Computed values

[HSE03] NiTa2F12 in P-1, sheet, 1 layer: ionization energy = 10.1 eV